Computed values

crystal & case & functional & remark & result \\
\hline
reaction CuCl* → Cu* + Cl* on Al-terminated θ-CuAl2(001) precovered with 6.8 CH3 per nm² & slab cell with a surface area of 1.46 nm² & harmonic transition-state theory on RPBE//rev-vdW-DF2 & the saddle has no imaginary mode on a rigid slab; the surface itself rearranges; the layer rearranges into a higher form than its reference, and a lower one may exist & common logarithm of the reaction probability per surface collision from the gas phase at 300 °C, layer blocking not included 0.0 \\
bond-breaking step CH3CH(CH3)OH* → CH3CH(CH2)OH* + H* on fluorine-precovered iridium (111), 11.6 F nm⁻² & slab cell with a surface area of 1.03 nm² & harmonic transition-state theory on optB88-vdW//rev-vdW-DF2 & the same calculation in rev-vdW-DF2 missed its lab check on clean surfaces' barriers; any barrier to entering the layer is left out; may be too fast, as any rise to the separated fragments isn't counted & common logarithm of the reaction probability per surface collision from the gas phase at 300 °C, layer blocking not included 0.0 \\
reaction RuCp2* → Ru(Cp)* + (Cp)* on Ru(0001) precovered with 3.8 NH per nm² & slab cell with a surface area of 1.59 nm² & harmonic transition-state theory on RPBE//rev-vdW-DF2 & the saddle is mainly another motion than the bond's breaking; may be too fast, as any rise to the separated fragments isn't counted & common logarithm of the reaction probability per surface collision from the gas phase at 300 °C, layer blocking not included -25.8 \\
SiCl2(a) → SiCl(a) + Cl(a) on Si-terminated C54-TiSi2(111) with 17.6 atoms/nm² of predeposited Si & slab cell with a surface area of 1.36 nm² & harmonic transition-state theory on optB88-vdW//rev-vdW-DF2 & the same calculation in rev-vdW-DF2 missed its lab check on clean surfaces' barriers; the layer has a lower arrangement that the search missed; the surface itself rearranges; the layer rearranges into a lower form than its reference; the search may have missed a lower arrangement of the layer & log10 γ at 300 °C, γ = reaction probability per gas-surface collision 0.0 \\
the reaction Mo(C6H6)2* → Mo(cyclo[CCHCHCHCHCH])(C6H6)* + H* on Mo(110) precovered with 4.6 O per nm² & 1.75 nm² cell & harmonic transition-state theory on rev-vdW-DF2 & this method missed its lab check on clean surfaces' barriers; any barrier to entering the layer is left out; may be too fast, as any rise to the separated fragments isn't counted & common logarithm of the reaction probability per surface collision from the gas phase at 300 °C, layer blocking not included 0.0 \\
reaction MoH2Cp2* → MoHCp2* + H* on Si-terminated tetragonal MoSi2(112) precovered with 15.7 Si per nm² & slab cell with a surface area of 1.65 nm² & harmonic transition-state theory on rev-vdW-DF2 & this method missed its lab check on clean surfaces' barriers; the barrier may be far too high, as the path may not begin at the reactant's lowest pose; the search may have missed a lower arrangement of the layer; the layer is metastable; may be too fast, as any rise to the separated fragments isn't counted & log10 γ at 300 °C, γ = reaction probability per gas-surface collision -0.1 \\
reaction AlH3(N(CH3)3)* → AlH2(N(CH3)3)* + H* on Al/Sc-terminated Al3Sc(111) precovered with 6.9 Cl per nm² & slab cell with a surface area of 1.16 nm² & harmonic transition-state theory on rev-vdW-DF2 & this method missed its lab check on clean surfaces' barriers; may be too fast, as any rise to the separated fragments isn't counted & common logarithm of the reaction probability per surface collision from the gas phase at 300 °C, layer blocking not included 0.0 \\
dissociation of adsorbed N2H4 into 2 adsorbed NH2 on Rh(111) at a Cl precoverage of 4.0 nm⁻² & slab cell with a surface area of 1.01 nm² & harmonic transition-state theory on rev-vdW-DF2 & this method missed its lab check on clean surfaces' barriers; any barrier to entering the layer is left out & common logarithm of the reaction probability per surface collision from the gas phase at 300 °C, layer blocking not included 0.0 \\
reaction Al(CH3)2Cl* → Al(CH3)2* + Cl* on Al-terminated γ-TiAl(110) precovered with 8.8 Cl per nm² & slab cell with a surface area of 1.37 nm² & harmonic transition-state theory on RPBE//rev-vdW-DF2 & the barrier may be far too high, as the path may not begin at the reactant's lowest pose; the surface itself rearranges; counts from the reactant's rearranged layer; the search may have missed a lower arrangement of the layer; may include a further rebuilding of the surface; the layer is metastable; getting through the layer probably has a higher barrier; may be too fast, as any rise to the separated fragments isn't counted & common logarithm of the reaction probability per surface collision from the gas phase at 300 °C, layer blocking not included -31.9 \\
reaction SiH2Cl2* → SiHCl2* + H* on Si-terminated CoSi2(111) precovered with 6.3 CH2CHCH2 per nm² & slab cell with a surface area of 1.12 nm² & harmonic transition-state theory on RPBE//rev-vdW-DF2 & the surface itself rearranges; the search may have missed a lower arrangement of the layer; the barrier may be too low, as DFT didn't follow the whole path; a lower path may have been missed & common logarithm of the reaction probability per surface collision from the gas phase at 300 °C, layer blocking not included -29.1 \\
Si3H8* dissociation to SiH3SiH2SiH2* + H* on Si-terminated IrSi(011) (cell axes ordered b < a < c) & - & harmonic transition-state theory on rev-vdW-DF2 & this method missed its lab check on barriers; it probably has a faster way to split; no saddle was found on the path & log10 γ at 300 °C, γ = reaction probability per gas-surface collision 0.0 \\
the reaction Si2Cl6* → 2 SiCl3* on Si-terminated NbSi2(10-12) precovered with 3.9 CH3O per nm² & 1.53 nm² cell & harmonic transition-state theory on RPBE//rev-vdW-DF2 & the surface itself rearranges; the layer rearranges into a higher form than its reference, and a lower one may exist; only an estimate, as no saddle converged; may be too fast, as any rise to the separated fragments isn't counted & common logarithm of the reaction probability per surface collision from the gas phase at 300 °C, layer blocking not included -27.9 \\